Relaxed structures from a DFT study of interstitial B near the interface of SiO2 on Si(001) (model 2)

They can include metastable forms and reference structures, such as a clean host or a free molecule. Learned potentials proposed many of the starting structures, and made any amorphous part.

A periodic cell (BH6O84Si167, charge +1), relaxed in r2SCAN:
258
Lattice="12.1738 0 0 0 12.1738 0 0.0833 -0.0539 29.9199" pbc="T T T"
H 12.132 8.187 0.069
Si 9.076 6.951 0.209
Si 7.027 10.741 0.556
Si 4.103 5.24 0.673
O 7.856 7.933 0.663
Si 0.924 0.4 0.824
O 8.605 5.576 0.923
H 3.516 1.224 1.126
Si 10.051 3.002 1.077
O 3.852 6.791 1.06
Si 11.166 7.756 1.097
O 2.038 11.418 1.147
Si 4.902 1.751 1.226
Si 0.013 4.091 1.226
Si 10.902 11.636 1.265
Si 7.314 8.834 1.943
O 2.975 9.096 1.888
Si 6.139 0.048 2.221
Si 8.728 4.588 2.224
Si 1.123 2.329 2.3
Si 4.729 3.753 2.373
Si 3.531 7.647 2.414
Si 9.909 1.149 2.475
Si 12.047 6.065 2.467
Si 10.986 9.651 2.475
Si 2.505 10.56 2.458
Si 6.732 4.275 3.53
Si 5.579 8 3.505
Si 7.921 0.664 3.636
Si 9.023 9.187 3.627
Si 4.343 11.494 3.618
Si 2.946 3.005 3.679
Si 1.786 6.677 3.707
Si 10.262 5.459 3.819
Si 0.628 10.224 3.833
Si 11.632 1.812 3.873
Si 6.121 6.129 4.893
Si 3.666 1.166 4.973
Si 7.299 2.483 4.987
Si 2.382 4.839 5.049
Si 9.631 7.35 5.047
Si 4.929 9.713 5.017
Si 8.479 10.997 5.02
Si 0.034 12.109 5.13
Si 10.961 3.657 5.155
Si 1.213 8.432 5.172
Si 5.475 1.836 6.343
Si 4.282 5.483 6.302
Si 1.881 0.575 6.413
Si 9.099 3.042 6.422
Si 7.844 6.713 6.403
Si 11.491 7.893 6.437
Si 3.093 9.1 6.405
Si 6.689 10.369 6.409
Si 10.32 11.545 6.406
Si 0.606 4.276 6.482
Si 6.078 0.026 7.741
Si 4.869 3.664 7.708
Si 3.671 7.274 7.739
Si 9.723 1.203 7.76
Si 1.238 2.409 7.77
Si 8.485 4.882 7.758
Si 12.134 6.093 7.818
Si 7.27 8.542 7.77
Si 10.923 9.736 7.785
Si 2.472 10.936 7.767
Si 7.905 0.598 9.111
Si 11.567 1.797 9.114
Si 3.057 3.052 9.111
Si 6.672 4.253 9.116
Si 10.3 5.475 9.146
Si 1.828 6.72 9.118
Si 5.453 7.923 9.125
Si 9.094 9.135 9.136
Si 0.61 10.357 9.104
Si 4.269 11.598 9.124
Si 12.181 -0.015 10.507
Si 3.641 1.231 10.507
Si 7.271 2.402 10.466
Si 10.919 3.619 10.457
Si 2.44 4.881 10.463
Si 6.085 6.099 10.465
Si 9.71 7.323 10.493
Si 1.222 8.557 10.479
Si 4.853 9.771 10.468
Si 8.516 10.97 10.499
Si 9.097 2.973 11.816
Si 0.574 4.284 11.771
Si 4.275 5.495 11.827
Si 7.89 6.71 11.847
Si 11.544 7.979 11.821
Si 3.032 9.209 11.844
Si 6.674 10.369 11.823
Si 1.817 0.619 11.892
Si 5.471 1.807 11.874
Si 10.357 11.544 11.88
Si 8.498 4.819 13.12
Si 12.14 6.129 13.094
Si 3.686 7.367 13.126
Si 9.698 1.173 13.235
Si 1.162 2.499 13.164
Si 4.908 3.669 13.201
Si 7.322 8.586 13.18
Si 6 12.118 13.247
Si 10.977 9.747 13.3
Si 2.41 10.973 13.318
Si 10.294 5.514 14.417
Si 1.802 6.8 14.37
Si 3.02 3.111 14.468
Si 5.509 7.968 14.508
Si 7.861 0.447 14.57
Si 11.513 1.912 14.554
Si 6.758 4.253 14.593
Si 9.122 9.117 14.625
Si 0.591 10.393 14.741
Si 4.226 11.521 14.736
Si 2.589 5.069 15.689
Si 6.37 6.225 15.833
Si 3.517 1.319 15.88
Si 7.272 2.293 15.861
Si 11.025 3.833 15.855
Si 9.416 7.135 15.854
Si 12.12 0.184 16.002
Si 1.166 8.419 15.963
Si 4.825 9.589 16.108
Si 8.437 10.85 16.082
O 7.889 6.676 16.44
Si 0.689 4.67 16.995
Si 4.252 6.091 17.046
Si 5.367 1.971 17.122
Si 11.487 7.409 17.113
Si 10.098 12.102 17.232
Si 3.201 8.256 17.314
Si 1.721 0.978 17.355
Si 8.92 1.966 17.54
Si 6.72 9.949 17.527
B 9.939 3.627 17.553
O 12.2 6.034 17.676
O 5.316 3.359 17.975
O 5.614 0.805 18.211
H 2.146 12.056 18.264
O 11.226 8.344 18.417
Si 1.47 3.094 18.508
Si 4.3 4.42 18.669
O 9.777 4.377 18.706
O 3.011 8.544 18.927
O 2.936 3.611 19.025
Si 5.978 11.618 18.974
Si 7.259 8.403 19.34
O 8.389 2.229 19.395
O 8.787 7.78 19.377
Si 10.512 11.541 19.444
O 6.218 7.157 19.528
Si 10.168 8.604 19.595
O 9.715 10.146 19.574
O 0.525 3.032 19.827
O 4.644 11.159 19.756
O 12.079 11.511 19.878
Si 9.206 3.616 20.045
O 7.146 12.063 20.043
O 4.969 4.887 20.067
O 9.735 0.314 20.524
Si 8.251 0.922 20.534
Si 2.927 8.264 20.526
H 7.099 9.266 20.538
Si 5.382 6.331 20.662
O 2.365 12.086 20.796
O 10.373 2.998 20.946
O 8.19 4.45 20.942
O 1.423 7.825 20.912
O 4.032 7.164 20.996
O 10.938 8.42 20.977
Si 3.684 11.154 21.052
Si 11.967 2.739 21.222
Si 0.786 12.003 21.167
O 3.231 9.633 21.318
O 0.175 1.241 21.663
Si 12.203 7.767 21.73
H 7.946 1.538 21.816
O 11.779 6.211 21.816
O 6.324 5.975 21.943
Si 7.329 4.754 22.319
O 0.664 10.928 22.334
O 4.564 11.658 22.295
O 0.184 3.718 22.424
O 6.567 3.38 22.728
Si 12.065 5.188 23.021
O 0.115 8.545 23.159
O 8.294 5.16 23.549
Si 12.225 10.117 23.575
Si 4.585 -0.018 23.829
O 4.952 1.551 23.772
O 1.195 5.75 23.756
O 10.712 10.662 23.793
Si 6.12 2.602 24.096
O 10.847 5.247 24.059
O 3.118 11.886 24.451
Si 9.444 4.741 24.631
O 9.565 3.129 24.739
O 5.699 11.393 24.696
O 7.36 1.793 24.767
O 8.199 10.626 24.766
O 0.968 10.396 24.886
O 3.282 5.171 25.029
O 5.644 6.329 24.965
O 6.322 8.865 24.974
Si 9.73 11.045 25.028
O 5.551 3.72 25.097
O 9.693 0.492 25.218
Si 1.703 5.373 25.23
Si 8.845 1.86 25.434
Si 6.733 10.373 25.381
Si 4.789 5.07 25.516
Si 2.375 10.922 25.513
O 1.013 3.95 25.631
Si 6.058 7.582 25.903
O 3.325 9.67 25.895
O 9.187 5.429 26.07
O 1.33 6.598 26.224
O 10.294 10.13 26.232
O 2.93 2.41 26.608
O 7.39 7.231 26.745
O 0.46 1.528 26.816
Si 1.394 2.877 26.795
O 4.858 7.872 26.946
O 2.128 11.698 26.903
O 8.735 2.176 27.011
O 6.703 10.51 27.011
O 4.766 5.139 27.128
H 3.639 2.636 27.22
Si 8.29 6.007 27.292
Si 3.741 8.97 27.306
O 12.026 8.479 27.5
Si 1.105 7.414 27.611
Si 11.12 9.842 27.582
Si 0.888 0.202 27.68
O 7.331 4.794 27.796
O 11.979 11.192 27.853
O 2.433 8.284 27.961
O 5.448 2.901 28.095
O 1.134 3.666 28.165
Si 5.793 4.491 28.179
O 5.509 0.274 28.269
O 4.433 10.031 28.327
Si 5.844 10.849 28.377
O 9.284 0.125 28.495
Si 8.87 1.691 28.535
O 9.178 6.584 28.521
O 0.915 6.26 28.748
O 9.999 9.756 28.774
Si 5.866 1.651 29.054
O 1.258 0.724 29.171
O 7.46 1.79 29.314
Si 1.309 4.769 29.312
O 9.873 2.634 29.383
O 5.497 5.117 29.629
Si 9.391 11.072 29.591
O 2.886 4.705 29.748

A periodic cell (BH6O84Si167, charge +2, net moment 1 μB), relaxed in r2SCAN:
258
Lattice="12.1738 0 0 0 12.1738 0 0.0833 -0.0539 29.9199" pbc="T T T"
H 12.138 8.172 0.067
Si 9.073 6.933 0.202
Si 7.01 10.735 0.527
Si 4.116 5.242 0.671
O 7.861 7.916 0.677
Si 0.938 0.388 0.802
O 8.613 5.558 0.926
H 3.524 1.222 1.125
Si 10.067 2.989 1.078
O 3.884 6.792 1.081
Si 11.168 7.737 1.087
Si 4.912 1.749 1.212
Si 0.029 4.078 1.208
O 2.039 11.402 1.159
Si 10.906 11.625 1.249
Si 7.313 8.837 1.928
O 2.978 9.083 1.92
Si 6.142 0.039 2.207
Si 8.739 4.572 2.224
Si 1.137 2.316 2.287
Si 4.741 3.745 2.368
Si 3.546 7.636 2.43
Si 9.919 1.128 2.475
Si 12.059 6.047 2.457
Si 10.986 9.635 2.459
Si 2.506 10.552 2.469
Si 6.742 4.258 3.531
Si 5.598 7.993 3.531
Si 7.928 0.647 3.631
Si 9.024 9.175 3.631
Si 4.356 11.49 3.626
Si 2.96 2.989 3.674
Si 1.788 6.649 3.719
Si 10.277 5.438 3.82
Si 0.616 10.209 3.843
Si 11.648 1.8 3.864
Si 6.137 6.109 4.898
Si 3.676 1.154 4.983
Si 7.313 2.464 4.987
Si 9.639 7.33 5.037
Si 4.937 9.708 5.027
Si 8.484 10.983 5.019
Si 2.399 4.812 5.059
Si 0.033 12.094 5.134
Si 10.978 3.637 5.157
Si 1.222 8.41 5.17
Si 5.497 1.819 6.349
Si 4.295 5.468 6.314
Si 1.887 0.558 6.419
Si 9.114 3.02 6.426
Si 7.855 6.69 6.414
Si 11.488 7.874 6.441
Si 3.096 9.084 6.417
Si 6.707 10.362 6.424
Si 10.323 11.532 6.416
Si 0.615 4.252 6.494
Si 4.9 3.647 7.71
Si 6.103 0.016 7.76
Si 9.73 1.184 7.777
Si 1.242 2.38 7.787
Si 8.513 4.86 7.764
Si 12.146 6.075 7.819
Si 3.685 7.257 7.754
Si 7.276 8.519 7.769
Si 10.923 9.715 7.784
Si 2.472 10.911 7.777
Si 11.569 1.764 9.143
Si 3.082 3.025 9.095
Si 6.699 4.239 9.129
Si 1.827 6.711 9.124
Si 5.466 7.906 9.147
Si 9.094 9.111 9.138
Si 0.607 10.334 9.112
Si 4.292 11.565 9.118
Si 7.927 0.595 9.155
Si 10.316 5.456 9.164
Si 2.468 4.857 10.428
Si 3.674 1.199 10.478
Si 7.305 2.415 10.514
Si 10.941 3.598 10.481
Si 6.128 6.085 10.479
Si 9.72 7.308 10.5
Si 1.207 8.538 10.496
Si 4.865 9.75 10.494
Si 8.514 10.929 10.512
Si 12.174 12.109 10.537
Si 0.634 4.228 11.755
Si 4.287 5.47 11.793
Si 3.018 9.198 11.843
Si 1.866 0.571 11.855
Si 5.475 1.789 11.876
Si 9.128 3.01 11.89
Si 7.916 6.723 11.885
Si 11.534 7.942 11.853
Si 6.68 10.365 11.865
Si 10.341 11.459 11.914
Si 1.258 2.433 13.132
Si 12.171 6.057 13.059
Si 3.681 7.334 13.075
Si 9.695 1.119 13.217
Si 4.886 3.655 13.174
Si 8.515 4.883 13.227
Si 7.313 8.58 13.237
Si 2.432 10.962 13.326
Si 6.021 12.131 13.28
Si 10.945 9.659 13.399
Si 1.826 6.733 14.322
Si 11.615 1.716 14.42
Si 3.062 3.048 14.52
Si 10.437 5.413 14.494
Si 5.443 7.962 14.484
Si 7.858 0.525 14.617
Si 6.693 4.251 14.567
Si 9.049 9.121 14.784
Si 0.613 10.383 14.751
Si 4.251 11.511 14.762
Si 2.435 4.988 15.702
Si 10.952 3.474 15.752
Si 6.042 6.141 15.799
Si 7.363 2.432 15.896
Si 1.48 8.464 15.87
Si 3.64 1.29 15.975
Si 12.151 0.135 16.053
Si 4.927 9.599 16.121
Si 8.928 7.156 16.197
Si 8.472 11.003 16.188
B 10.586 6.284 16.302
O 7.437 6.656 16.601
Si 0.506 4.45 16.935
Si 11.815 7.624 16.901
Si 4.059 6.021 17.069
Si 5.519 1.981 17.232
Si 9.32 2.58 17.214
Si 10.098 0.261 17.274
O 11.713 5.879 17.326
Si 3.341 8.29 17.327
Si 1.769 0.976 17.367
Si 6.765 9.996 17.571
O 5.237 3.342 18.075
O 5.962 0.86 18.307
O 11.44 8.393 18.261
H 2.138 12.062 18.305
Si 1.402 3.06 18.577
O 9.168 3.373 18.661
Si 4.228 4.415 18.738
O 3.019 8.595 18.904
O 2.83 3.661 19.096
O 8.94 7.789 19.07
Si 5.992 11.611 19.063
Si 7.388 8.366 19.283
O 9.832 10.172 19.256
Si 10.3 8.648 19.381
Si 10.454 11.657 19.445
O 6.326 7.143 19.504
O 4.502 11.326 19.635
O 0.418 2.928 19.843
O 12.033 11.662 19.855
O 4.904 4.966 20.09
Si 8.889 3.212 20.263
O 7.037 11.695 20.299
O 7.86 1.987 20.473
Si 2.959 8.341 20.513
H 7.399 9.141 20.541
O 9.62 0.101 20.685
Si 5.428 6.39 20.654
O 2.304 0.019 20.804
O 11.007 8.465 20.796
O 1.471 7.844 20.901
O 10.277 2.878 21.015
O 8.226 4.509 20.973
O 4.123 7.302 20.966
Si 3.632 11.268 20.998
Si 8.085 0.492 21.051
Si 0.731 12.066 21.18
Si 11.857 2.713 21.266
O 3.209 9.737 21.265
Si 12.209 7.806 21.656
O 0.124 1.255 21.789
O 11.769 6.26 21.761
O 6.331 6.015 21.946
O 4.551 11.748 22.223
Si 7.339 4.787 22.321
O 0.633 10.905 22.264
O 0.123 3.769 22.382
H 7.9 0.403 22.499
O 6.57 3.418 22.75
Si 12.028 5.237 22.976
O 12.223 8.562 23.094
Si 12.2 10.129 23.529
O 8.255 5.208 23.59
O 1.169 5.763 23.726
Si 4.584 0.01 23.778
O 4.954 1.576 23.78
O 10.701 10.693 23.773
O 10.819 5.312 24.023
Si 6.117 2.634 24.103
O 3.12 11.882 24.401
Si 9.437 4.776 24.62
O 5.697 11.388 24.62
O 9.572 3.161 24.723
O 7.349 1.837 24.807
O 0.967 10.389 24.826
O 8.198 10.638 24.759
O 3.249 5.179 25.025
O 5.61 6.346 24.959
O 6.321 8.87 24.951
Si 9.725 11.073 25.011
O 5.52 3.735 25.113
O 9.684 0.518 25.207
Si 1.668 5.38 25.2
Si 6.721 10.385 25.339
Si 8.852 1.896 25.424
Si 4.758 5.087 25.511
Si 2.369 10.923 25.46
O 0.98 3.959 25.62
Si 6.053 7.594 25.885
O 3.317 9.675 25.865
O 9.211 5.438 26.082
O 1.296 6.604 26.199
O 10.3 10.16 26.216
O 2.908 2.387 26.561
O 7.388 7.237 26.723
O 0.441 1.538 26.824
Si 1.384 2.88 26.768
O 2.106 11.7 26.849
O 4.868 7.9 26.944
O 8.775 2.204 27.009
O 6.669 10.536 26.973
H 3.636 2.649 27.135
O 4.738 5.161 27.129
Si 8.285 6.014 27.274
Si 3.729 8.982 27.278
O 12.015 8.484 27.495
Si 1.095 7.418 27.584
Si 11.117 9.851 27.563
Si 0.888 0.201 27.657
O 7.317 4.805 27.776
O 2.425 8.286 27.933
O 11.978 11.194 27.864
O 5.434 2.916 28.084
O 1.174 3.667 28.151
Si 5.78 4.507 28.159
O 5.497 0.29 28.262
O 4.404 10.054 28.307
Si 5.818 10.863 28.337
O 9.276 0.128 28.493
Si 8.876 1.7 28.522
O 9.162 6.584 28.52
O 0.916 6.265 28.733
O 9.991 9.756 28.757
Si 5.866 1.668 29.032
O 1.286 0.702 29.155
O 7.46 1.805 29.293
Si 1.32 4.777 29.289
O 9.883 2.62 29.394
O 5.502 5.118 29.623
Si 9.384 11.066 29.569
O 2.882 4.726 29.771

A periodic cell (BH6O84Si167, charge +2, net moment 1 μB), relaxed in r2SCAN:
258
Lattice="12.1738 0 0 0 12.1738 0 0.0833 -0.0539 29.9199" pbc="T T T"
H 12.144 8.187 0.066
Si 9.077 6.936 0.192
Si 7.013 10.74 0.525
Si 4.119 5.251 0.666
O 7.867 7.917 0.678
Si 0.939 0.396 0.806
O 8.624 5.558 0.914
H 3.532 1.23 1.125
Si 10.07 2.995 1.082
O 3.888 6.802 1.075
Si 11.171 7.747 1.081
Si 4.92 1.756 1.21
Si 0.031 4.087 1.211
O 2.043 11.413 1.16
Si 10.907 11.633 1.252
Si 7.319 8.842 1.926
O 2.985 9.094 1.916
Si 6.148 0.045 2.206
Si 8.743 4.583 2.223
Si 1.14 2.326 2.288
Si 4.746 3.754 2.364
Si 3.552 7.646 2.423
Si 9.92 1.135 2.48
Si 12.063 6.06 2.454
Si 10.989 9.642 2.46
Si 2.512 10.562 2.468
Si 6.745 4.271 3.527
Si 5.602 8 3.528
Si 7.929 0.656 3.636
Si 9.028 9.185 3.633
Si 4.361 11.499 3.625
Si 2.964 3 3.67
Si 1.793 6.664 3.713
Si 10.281 5.455 3.817
Si 0.622 10.221 3.843
Si 11.651 1.813 3.865
Si 6.142 6.12 4.897
Si 3.68 1.165 4.978
Si 7.312 2.479 4.985
Si 2.407 4.827 5.05
Si 9.645 7.343 5.04
Si 4.941 9.713 5.024
Si 8.487 10.992 5.024
Si 0.037 12.107 5.133
Si 10.982 3.655 5.154
Si 1.23 8.422 5.17
Si 5.492 1.839 6.348
Si 4.298 5.482 6.312
Si 1.894 0.573 6.416
Si 9.114 3.039 6.42
Si 7.86 6.703 6.413
Si 11.498 7.888 6.442
Si 3.103 9.095 6.42
Si 6.705 10.368 6.423
Si 10.33 11.547 6.418
Si 0.623 4.274 6.484
Si 6.093 0.028 7.744
Si 4.895 3.667 7.718
Si 9.733 1.206 7.768
Si 1.258 2.406 7.773
Si 8.513 4.873 7.766
Si 12.156 6.088 7.82
Si 3.69 7.265 7.757
Si 7.281 8.528 7.773
Si 10.938 9.73 7.787
Si 2.476 10.926 7.777
Si 7.916 0.607 9.123
Si 11.586 1.795 9.116
Si 3.075 3.057 9.113
Si 6.695 4.257 9.133
Si 1.835 6.72 9.131
Si 5.471 7.914 9.15
Si 9.107 9.123 9.13
Si 0.621 10.346 9.124
Si 4.288 11.598 9.12
Si 10.322 5.465 9.159
Si 12.198 -0.017 10.511
Si 3.673 1.235 10.495
Si 7.29 2.412 10.492
Si 10.952 3.605 10.475
Si 2.449 4.879 10.469
Si 6.12 6.093 10.499
Si 9.73 7.317 10.492
Si 1.224 8.54 10.508
Si 4.871 9.773 10.475
Si 8.525 10.956 10.48
Si 9.13 2.967 11.84
Si 0.603 4.257 11.805
Si 4.275 5.491 11.832
Si 3.045 9.221 11.844
Si 6.694 10.385 11.826
Si 1.862 0.617 11.873
Si 5.476 1.821 11.895
Si 7.934 6.721 11.88
Si 11.541 7.944 11.854
Si 10.363 11.514 11.853
Si 8.547 4.821 13.148
Si 12.126 6.077 13.138
Si 3.713 7.376 13.115
Si 9.707 1.12 13.22
Si 1.229 2.464 13.189
Si 4.88 3.678 13.23
Si 7.351 8.615 13.197
Si 10.98 9.738 13.297
Si 2.443 10.992 13.31
Si 6.043 12.139 13.256
Si 1.802 6.822 14.334
Si 11.59 1.727 14.488
Si 10.333 5.416 14.549
Si 5.527 7.992 14.507
Si 7.867 0.509 14.617
Si 3.039 3.059 14.589
Si 6.749 4.286 14.555
Si 9.128 9.194 14.665
Si 0.606 10.417 14.693
Si 4.274 11.524 14.72
Si 2.68 5.147 15.666
Si 6.396 6.246 15.815
Si 9.421 7.163 15.834
Si 7.374 2.439 15.86
Si 10.936 3.499 15.854
Si 1.215 8.481 15.889
Si 3.659 1.252 15.991
Si 12.158 0.094 16.076
Si 4.872 9.616 16.1
Si 8.467 10.956 16.175
O 7.903 6.704 16.427
Si 11.458 7.678 17.031
Si 0.864 5.144 17.127
Si 4.303 6.121 17.06
Si 5.552 1.966 17.228
B 0.125 3.419 17.238
Si 10.097 0.173 17.315
Si 9.287 2.49 17.256
Si 3.229 8.298 17.276
Si 1.886 0.613 17.413
Si 6.724 9.946 17.574
O 12.189 6.353 17.745
O 5.238 3.3 18.102
H 2.331 11.535 18.08
O 6.073 0.839 18.262
O 11.163 8.68 18.259
Si 1.4 2.626 18.534
Si 4.164 4.386 18.636
O 9.071 3.317 18.668
O 2.706 3.643 18.709
O 2.987 8.585 18.871
Si 6.023 11.61 19.064
O 8.829 7.794 19.277
Si 7.25 8.284 19.305
O 6.248 6.985 19.436
Si 10.144 8.721 19.513
Si 10.385 11.653 19.542
O 9.611 10.229 19.563
O 4.51 11.425 19.626
O 0.596 2.751 19.928
O 11.976 11.614 19.913
O 4.668 4.91 20.08
Si 8.886 3.21 20.288
O 7.058 11.709 20.308
Si 2.941 8.352 20.484
H 7.042 9.062 20.547
O 7.828 2.027 20.581
Si 5.321 6.3 20.616
O 9.623 0.243 20.745
O 2.263 0.019 20.785
O 10.994 8.454 20.83
O 10.339 2.916 20.926
O 4.09 7.302 20.944
O 1.459 7.877 20.904
O 8.249 4.516 21.003
Si 3.619 11.3 20.973
Si 8.061 0.517 21.108
O 3.234 9.755 21.204
Si 0.702 12.03 21.218
Si 11.889 2.655 21.282
O 11.795 6.236 21.74
Si 12.204 7.792 21.665
O 0.063 1.191 21.868
O 6.237 5.919 21.897
O 4.513 11.773 22.218
Si 7.311 4.766 22.322
O 0.673 10.858 22.296
O 0.138 3.739 22.38
H 7.851 0.368 22.547
O 6.58 3.385 22.772
Si 12.021 5.211 22.958
O 12.215 8.527 23.119
O 8.202 5.238 23.595
Si 12.202 10.094 23.552
O 1.144 5.747 23.733
Si 4.561 0.007 23.779
O 4.928 1.574 23.802
O 10.706 10.68 23.778
O 10.783 5.287 23.972
Si 6.101 2.62 24.125
O 3.102 11.868 24.407
Si 9.402 4.78 24.597
O 5.686 11.378 24.599
O 9.515 3.162 24.688
O 7.316 1.813 24.849
O 8.194 10.634 24.755
O 6.312 8.869 24.947
O 0.959 10.357 24.858
O 3.234 5.181 25.028
O 5.593 6.349 24.957
Si 9.721 11.071 25.007
O 5.506 3.738 25.116
O 9.674 0.519 25.192
Si 1.651 5.375 25.205
Si 6.712 10.385 25.33
Si 8.836 1.892 25.421
Si 4.743 5.09 25.511
Si 2.362 10.909 25.473
O 0.966 3.956 25.63
Si 6.048 7.594 25.883
O 3.323 9.671 25.874
O 9.211 5.437 26.067
O 1.283 6.604 26.199
O 10.292 10.168 26.221
O 2.903 2.387 26.563
O 7.39 7.236 26.709
O 0.438 1.534 26.828
Si 1.379 2.877 26.775
O 2.104 11.694 26.859
O 8.804 2.212 27.006
O 4.874 7.899 26.954
O 6.657 10.543 26.963
H 3.631 2.647 27.138
O 4.729 5.165 27.13
Si 8.285 6.014 27.261
Si 3.732 8.978 27.288
O 12.011 8.487 27.496
Si 1.089 7.419 27.585
Si 11.113 9.854 27.565
Si 0.887 0.199 27.663
O 7.313 4.807 27.762
O 2.424 8.281 27.935
O 11.975 11.195 27.871
O 5.43 2.92 28.081
O 1.174 3.663 28.16
Si 5.778 4.511 28.153
O 5.492 0.292 28.263
O 4.404 10.052 28.317
Si 5.815 10.866 28.334
O 9.282 0.134 28.494
Si 8.884 1.706 28.519
O 9.159 6.586 28.51
O 0.91 6.265 28.732
O 9.989 9.758 28.761
Si 5.867 1.673 29.028
O 1.285 0.707 29.158
O 7.462 1.81 29.278
Si 1.319 4.78 29.291
O 9.885 2.625 29.399
O 5.505 5.124 29.618
Si 9.386 11.072 29.571
O 2.883 4.735 29.77
